We ran DFT (PBEsol) on the Ni-Pt-Fe compound NiPt₅Fe₂ [I4/mmm] (ε_biax = -3.6% in the (001) plane) and found that its volume is 13.4 Å^3/atom.

We ran DFT (PBEsol) on ordered Ba₀.₅Ca₀.₅Mg [P4/mmm] and found that its compression modulus is 21 GPa.

We ran r²SCAN+D3(BJ) on In2Al4Se5S [Cm] (remark: doubtful) and found that its CBM effective mass is 0.36 mₑ.

When Cu₂MgSiSe₂Te₂ [C2] is calculated with mBEEF, the CBM effective mass is 0.16 mₑ.

When SrAg2GaSi [I4mm] is calculated with r2SCAN meta-GGA, the density of states N(E) averaged over approximately EF ± 0.2 eV is 0.354 states/eV per atom, the Drude plasma energy ħω_p averaged over directions is 5.492 eV, the ab-plane unscreened plasma frequency is 4.750 eV, the c-axis unscreened plasma energy is 6.736 eV, the ρ × λ (directional average) is 14.39 10⁻¹⁶ Ω m² and the basal-plane resistivity scaling figure of merit (ρ0λ) is 17.44 10⁻¹⁶ Ω m².

When TaNb₂C₃ (tantalum niobium carbide) [P4/nmm] is calculated with PET-OMat-S (machine-learned potential), the volume is 11.4 Å^3/atom.

When RbBaHgSb (rubidium barium mercury antimonide) [F4̄3m] (lattice fixed to that of KBaHgSb) is calculated with r2SCAN meta-GGA, the calculated Eg (direct) is 1.425 eV.

We ran DFT (PBEsol) on FrRb₃I₄ (francium rubidium iodide) [Cmmm] (lattice fixed to that of FrK₃I₄) and found that its lowest ω_opt(Γ) (< 0 if imaginary) is 15.63 cm^-1, its average high-frequency dielectric constant is 3.048 and its long-wavelength index of refraction (isotropic average) is 1.746.